In the lab, LiAlH4 (monoclinic, P21/c) shows a formation enthalpy of -117 kJ/mol (298.15 K). We ran PBE0 on LiAlH₄ (LAH) (P2₁/c, no. 14) and found that its ΔHf is -0.21 eV atom⁻¹.

We ran HSE06+D3 on RbCdSb (rubidium cadmium antimonide) (Pnma, no. 62) and found that its computed band-gap energy is 0.84 eV.

We ran r2SCAN+D4 on LuBi₃O₆ (lutetium bismuth oxide) (R3, no. 146) and found that its magnetization M is 0.00 μB per atom.

We ran r2SCAN on intermetallic Yb₂Pb (P6₃/mmc, no. 194) and found that its density ρ is 10.53 g/cm^3, its energy above the convex hull of competing phases is -47 meV atom⁻¹, its E_coh per atom is 2.93 eV atom⁻¹ and its total DOS at the Fermi energy is 0.58 per eV per atom.

We ran r2SCAN, from the optical spectrum on intermetallic CuAuGa₈ (Cmmm, no. 65) and found that its free-carrier plasma energy is 7.06 eV.

We ran PBE linear response, Monte Carlo on Co3AuN (Pm-3m) (transition: Curie) and found that its TC (linear response) is 643 K.

We ran HSE06 on CaRe₂O₈ (calcium perrhenate) (P3̄m1, no. 164) and found that its average volume per atom is 20.5 Å^3/atom.

We ran BSE on r2SCAN on PHF2 (P21/m) and found that its P K-edge linear dichroism is 1.718 Mb and its Bethe-Salpeter exciton binding energy Eb of the first P 1s absorption peak is 4.8 eV.